First-principles data

DFT (r2SCAN) run on RhPdAs in Pnma, no. 62 finished: density = 10.46 g/cm³, energy above competing phases = -33 meV/atom, cohesive energy = 4.63 eV/atom, states at Fermi level = 0.19 per eV per atom
DFT (r2SCAN) run on ReMn6Ir6 in I4mm finished: formation energy = -0.4 eV/atom